First-principles data

Task: estimate the r²SCAN result for the C–Ge complex (C$_{\mathrm{O}}$–Ge$_{\mathrm{Ga}}$) in beta-Ga$_{2}$O$_{3}$ (charge +1, on the O site with 3 Ga at 1.84 to 1.94 Å and the Ga site with 4 O at 1.84 to 1.87 Å).
Answer: Bader charge of O (one atom 2.1 Å from the defect's centre) -1.15 e, Bader charge of O (one atom 2.2 Å from the defect's centre) -1.31 e, Bader charge of O (one atom 2.3 Å from the defect's centre) -1.29 e, Bader charge of Ga (one atom 2.4 Å from the defect's centre) 1.73 e, Bader charge of O (one atom 2.4 Å from the defect's centre) -1.29 e and Bader charge of Ga (one atom 2.6 Å from the defect's centre) 1.84 e

Q: What does r²SCAN give for the C–vacancy complex (C$_{\mathrm{Si}}$–v$_{\mathrm{Si}}$) in α-quartz SiO$_{2}$ (charge 0)?
A: The Bader charge of O (one atom 3.8 Å from the defect's centre) is -1.40 e, the Bader charge of O (one atom 3.9 Å from the defect's centre) is -1.62 e and the Bader charge of O (one atom 4.1 Å from the defect's centre) is -1.61 e.

Task: estimate the r2SCAN on r2SCAN+rVV10 geometries result for an O atom (bonded to H and C; donating an H bond to N) of intact adsorbed EtCOOH on bare TiN(100) surface (coverage 0.86 per nm²) (remark: at best metastable, as a reacted form is lower; the hole is probably overscreened in this small cell).
Answer: Bader charge of O (with the core hole, counting its charge) -0.78 e and adsorbate's gain of Bader electrons with the core hole (which overstates the charge transfer) 0.69

Q: What does r2SCAN on r2SCAN+rVV10 geometries give for an O atom (bonded to Mo; accepting an H bond from O) of intact adsorbed MoO2Cl2 on monoclinic ZrO$_{2}$(-111) hydroxylated to 4.5 bridged OH groups/nm² (coverage 0.75 per nm²) (remark: a bond of the surface opens)?
A: The Bader charge of O (ground state) is -0.82 e, the Bader charge of O (with the core hole, counting its charge) is -0.57 e and the adsorbate's gain of Bader electrons with the core hole (which overstates the charge transfer) is 0.35.

Q: What does r²SCAN give for an O atom (bonded to 1 Al at 2.14 Å, 2 Ti at 2.19 to 2.42 Å and 2 Hf at 2.20 to 2.32 Å; bonded to the added Al; 1.4 Å outside the electrode's outer plane that the polarization points towards) at Al on Ti's site (in the electrode's outer plane that the polarization points towards) in a stack of TiN(111)/o-Hf$_{0.5}$Zr$_{0.5}$O$_{2}$/TiN(111) capacitor with 5.6 excess O atoms/nm² (remark: one small model of the interface; the oxide has a head-to-head domain wall)?
A: The Bader charge of O (ground state) is -1.50 e.

Q: What does r2SCAN on r2SCAN+rVV10 geometries give for an O atom (bonded to H and C, and to Ru of the surface) of intact adsorbed EtOH on bare Ru(0001) (coverage 0.99 per nm²)?
A: The Bader charge of O (ground state) is -1.17 e, the Bader charge of O (with the core hole, counting its charge) is -0.86 e and the adsorbate's gain of Bader electrons with the core hole (which overstates the charge transfer) is 0.47.

Task: estimate the r²SCAN result for an Au-on-In substitution in cubic In$_{2}$O$_{3}$ (charge +2, on the In site with 6 O at 2.18 Å).
Answer: Bader charge of O (mean over 6 atoms 2.0 Å from the defect's centre) -1.06 e, Bader charge of In (mean over 6 atoms 3.4 Å from the defect's centre) 1.93 e and Bader charge of In (mean over 3 atoms 3.9 Å from the defect's centre) 1.93 e

Task: estimate the r²SCAN result for O diffusing interstitially in TiSi$_{2}$ (space group Cmcm) (at the highest saddle for diffusion in three dimensions, O next to 2 Si and 2 Ti).
Answer: Bader charge of O -1.66 e and Bader volume of O 9.8 Å³

Task: estimate the r2SCAN on r2SCAN+rVV10 geometries result for a surface O atom (bonded to Ga, and to Si of the adsorbate; 0.4 Å above the adsorbate-free surface's top heavy atom) beside the adsorbed product of the step O-H* + Si2Cl6 → O-Si(SiCl3)Cl2* + HCl (SiCl3 = trichlorosilyl) on a-InGaZnO$_{4}$ with OH coverage of 6.9 nm⁻² (coverage 0.86 per nm²) (remark: one small patch, and a learned potential made the glass; the surface is metastable, as it has a lower form; the product may have lower forms).
Answer: Bader charge of O (ground state) -1.47 e and Bader charge of O (with the core hole, counting its charge) -0.84 e

Task: estimate the r2SCAN on r2SCAN+rVV10 geometries result for a surface O atom (bonded to 3 Al; accepting an H bond from O; 3.0 Å below the adsorbate-free surface's top heavy atom) beside intact adsorbed BF3 on a-Al$_{2}$O$_{3}$ with OH coverage of 7.2 nm⁻² (coverage 0.90 per nm²) (remark: one small patch, and a learned potential made the glass; the surface is metastable, as it has a lower form; a bond of the surface opens).
Answer: Bader charge of O (ground state) -1.63 e and Bader charge of O (with the core hole, counting its charge) -0.94 e

Task: estimate the r²SCAN result for O on As's site next to a vacancy of Ga in zinc-blende GaAs (space group F-43m) (charge -2, atom: O with 3 Ga at 2.00 Å, part of the defect).
Answer: Bader charge of O (ground state) -1.16 e

Task: estimate the r2SCAN on r2SCAN+rVV10 geometries result for a surface O atom (bonded to 2 Ti; level with the surface's top heavy atom; one of 9 alike) of bare anatase TiO2(001) (remark: the real surface's full reconstruction is left out).
Answer: Bader charge of O (ground state) -1.09 e and Bader charge of O (with the core hole, counting its charge) -0.69 e

Task: estimate the r2SCAN on r2SCAN+rVV10 geometries result for a surface O atom (bonded to 2 Hf, and to Al of the adsorbate; 1.0 Å below the adsorbate-free surface's top heavy atom) beside the adsorbed product of the step O-H* + AlEt3 → O-AlEt2* + C2H6 on amorphous HfO2 with 6.7 OH per nm² (coverage 0.84 per nm²) (remark: one small patch, and a learned potential made the glass; the product may have lower forms).
Answer: Bader charge of O (ground state) -1.43 e and Bader charge of O (with the core hole, counting its charge) -0.84 e

Task: estimate the r²SCAN result for Al on Zn's site next to Sn on Zn's site in wurtzite ZnO (space group P63mc) (charge +1).
Answer: Bader charge of O (one atom 1.2 Å from the defect's centre) -1.44 e, Bader charge of O (one atom 2.0 Å from the defect's centre) -1.45 e, Bader charge of O (mean over 2 atoms 2.7 Å from the defect's centre) -1.28 e, Bader charge of Zn (one atom 2.7 Å from the defect's centre) 1.26 e, Bader charge of Zn (mean over 2 atoms 2.9 Å from the defect's centre) 1.27 e and Bader charge of O (mean over 2 atoms 3.0 Å from the defect's centre) -1.44 e

Q: What does r²SCAN give for an O atom (bonded to 3 Al at 1.81 to 1.86 Å; 5.1 Å into the amorphous Al2O3 from the electrode's outer plane) in a stack of sandwich of non-crystalline Al$_{2}$O$_{3}$ between TaN(001) slabs (oxygen content raised by 4.8 atoms per nm²) (remark: one small model of the interface; the stack has a lower, rebuilt form)?
A: The Bader charge of O (ground state) is -1.72 e and the gain of electrons on the atom with a core hole (in the bands within about 1 eV of the Fermi level) is 0.00.

Q: What does r²SCAN give for a Sn-on-La substitution in A-La$_{2}$O$_{3}$ (charge +1, on the O site with 4 La at 2.37 to 2.45 Å)?
A: The Bader charge of O (one atom 1.6 Å from the defect's centre) is -1.35 e, the Bader charge of O (mean over 3 atoms 2.2 Å from the defect's centre) is -1.35 e, the Bader charge of La (mean over 3 atoms 2.6 Å from the defect's centre) is 2.09 e, the Bader charge of O (mean over 6 atoms 3.8 Å from the defect's centre) is -1.40 e, the Bader charge of La (one atom 4.2 Å from the defect's centre) is 2.09 e and the Bader charge of La (mean over 2 atoms 4.3 Å from the defect's centre) is 2.09 e.

Q: What does r2SCAN on r2SCAN+rVV10 geometries give for an O atom (bonded to H and C, and to Ge of the surface) of intact adsorbed iPrOH on clean Ge(100)-p(2×2) with buckled dimers (coverage 0.78 per nm²)?
A: The Bader charge of O (ground state) is -1.18 e, the Bader charge of O (with the core hole, counting its charge) is -0.78 e and the adsorbate's gain of Bader electrons with the core hole (which overstates the charge transfer) is 0.26.

Q: What does r²SCAN give for interstitial H next to interstitial H in HfZrO4 (space group Pc) (polar orthorhombic phase, Hf and Zr in alternate (001) planes, charge 0, atom: O with 2 Hf at 2.14 to 2.32 Å and 2 Zr at 2.18 to 2.20 Å, 2.3 Å from the defect)?
A: The Bader charge of O (ground state) is -1.34 e and the change in the Bader charge of O (from the perfect crystal) is 0.00 e.

Task: estimate the r2SCAN on r2SCAN+rVV10 geometries result for an O atom (in OH; bonded to H, and to 2 W of the surface) of reacted MeSO3H (split into CH3O2S (on W) and OH (on W)) on clean W(110) surface (coverage 0.88 per nm²) (remark: other products may be lower).
Answer: Bader charge of O (ground state) -1.27 e, Bader charge of O (with the core hole, counting its charge) -0.89 e and adsorbate's gain of Bader electrons with the core hole (which overstates the charge transfer) 0.54

Task: estimate the r2SCAN on r2SCAN+rVV10 geometries result for an O atom (bonded to C; 4.3 Å above the adsorbate-free surface's top heavy atom; one of 3 alike) of intact adsorbed W(CO)6 on clean Si(100)-p(2×2) with buckled dimers (coverage 0.85 per nm²) (remark: at best metastable, as a reacted form is lower; less sure, as electrons probably drifted into a level that the hole pulls down).
Answer: Bader charge of O (with the core hole, counting its charge) -0.68 e and adsorbate's gain of Bader electrons with the core hole (which overstates the charge transfer) 0.24

Task: estimate the r²SCAN result for an O atom (bonded to 3 Hf at 1.95 to 2.19 Å; 2.3 Å from the defect's centre; 3.9 Å into the amorphous HfO2 from the electrode's outer plane) at interstitial O (1.7 Å into the amorphous HfO2 from the electrode's outer plane) in a stack of amorphous HfO2 between TiN(001) electrodes (remark: one small model of the interface; the stack has a lower, rebuilt form; includes a wider rearrangement of the stack; atoms move off their sites).
Answer: Bader charge of O (ground state) -1.31 e and gain of electrons on the atom with a core hole (in the bands within about 1 eV of the Fermi level) 0.00

Q: What does r2SCAN on r2SCAN+rVV10 geometries give for an O atom (in C5MoO5; bonded to C, and to Ru of the surface; one of 2 alike) of reacted Mo(CO)6 (split into C5MoO5 (on Al and Ru) and CO (on Al and Ru)) on bare RuAl(110) surface (coverage 1.00 per nm²) (remark: other products may be lower)?
A: The Bader charge of O (ground state) is -1.10 e, the Bader charge of O (with the core hole, counting its charge) is -0.74 e and the adsorbate's gain of Bader electrons with the core hole (which overstates the charge transfer) is 0.88.

Task: estimate the r²SCAN result for the O interstitial in Hf (space group P6$_{3}$/mmc) (most stable site, O next to 6 Hf).
Answer: Bader charge of O -1.48 e and Bader volume of O 9.8 Å³

Q: What does r²SCAN give for a Zn-on-Si substitution in sinoite (Si$_{2}$N$_{2}$O) (charge -2)?
A: The Bader charge of O (one atom 1.9 Å from the defect's centre) is -1.52 e, the Bader charge of N (one atom 1.9 Å from the defect's centre) is -2.19 e, the Bader charge of N (mean over 2 atoms 2.0 Å from the defect's centre) is -2.20 e, the Bader charge of Si (mean over 4 atoms 3.0 Å from the defect's centre) is 3.15 e, the Bader charge of Si (mean over 3 atoms 3.1 Å from the defect's centre) is 3.14 e and the Bader charge of N (mean over 2 atoms 3.2 Å from the defect's centre) is -2.33 e.

Task: estimate the r²SCAN result for the vacancy–vacancy complex (v$_{\mathrm{O}}$–v$_{\mathrm{Sr}}$) in tetragonal SrTiO$_{3}$ (space group I4/mcm) (charge 0, on the O site with 2 Ti at 1.96 Å and 4 Sr at 2.67 to 2.85 Å, atom: O with 2 Ti at 1.91 to 1.96 Å and 3 Sr at 2.74 to 2.81 Å, 2.8 Å from the defect).
Answer: Bader charge of O (ground state) -1.27 e and change in the Bader charge of O (from the perfect crystal) 0.04 e

Q: What does r²SCAN give for an O atom (bonded to 3 Hf at 2.05 to 2.25 Å; 2.9 Å from the defect's centre; 4.3 Å into the amorphous HfO2 from the electrode's outer plane) at interstitial O (2.0 Å into the amorphous HfO2 from the electrode's outer plane) in a stack of a-HfO$_{2}$/a-SiO$_{2}$ between TiN(001) electrodes with 1.7 extra O atoms per nm² (remark: one small model of the interface; includes a wider rearrangement of the stack; atoms move off their sites)?
A: The Bader charge of O (ground state) is -1.34 e and the gain of electrons on the atom with a core hole (in the bands within about 1 eV of the Fermi level) is 0.00.

Task: estimate the r2SCAN on r2SCAN+rVV10 geometries result for a surface O atom (bonded to Ir, and to C of the adsorbate; 0.8 Å above the adsorbate-free surface's top heavy atom) beside intact adsorbed CF3COOH on Ir(111)-(2×2) with 0.25 ML of O in fcc sites (coverage 0.98 per nm²) (remark: at best metastable, as a reacted form is lower; a bond of the surface opens).
Answer: Bader charge of O (ground state) -1.08 e and Bader charge of O (with the core hole, counting its charge) -0.69 e

Task: estimate the r2SCAN on r2SCAN+rVV10 geometries result for an O atom (in OH; bonded to H, and to Si of the surface) of reacted atomic O (turned into OH (with H from the slab, on Si)) on hydrogen-terminated 4H-SiC(0001) with a single Si–H bond on every outermost Si atom (coverage 1.02 per nm²) (remark: other products may be lower).
Answer: Bader charge of O (ground state) -1.45 e, Bader charge of O (with the core hole, counting its charge) -0.85 e and adsorbate's gain of Bader electrons with the core hole (which overstates the charge transfer) 0.21

Q: What does r2SCAN on r2SCAN+rVV10 geometries give for an O atom (bonded to C, and to 2 Mo of the surface) of intact adsorbed HCOOH on bare Mo(110) (coverage 0.89 per nm²)?
A: The Bader charge of O (ground state) is -1.17 e, the Bader charge of O (with the core hole, counting its charge) is -0.76 e and the adsorbate's gain of Bader electrons with the core hole (which overstates the charge transfer) is 0.60.

Task: estimate the r²SCAN result for a N-on-O substitution in α-quartz GeO$_{2}$ (charge -1, atom: O with 2 Ge at 1.73 to 1.80 Å, 3.0 Å from the defect).
Answer: Bader charge of O (ground state) -1.27 e and change in the Bader charge of O (from the perfect crystal) -0.01 e

Task: estimate the r2SCAN on r2SCAN+rVV10 geometries result for an O atom (bonded to C and Ir; one of 6 alike) of gaseous tris(acetylacetonato)iridium (Ir(acac)3) (isolated molecule).
Answer: Bader charge of O (ground state) -1.10 e and Bader charge of O (with the core hole, counting its charge) -0.68 e